DFT results

formula & symmetry & method & enthalpy of formation [eV atom⁻¹] \\
\hline
MgGeS$_{2}$ & No. 123 & SCAN+rVV10 & -0.97 \\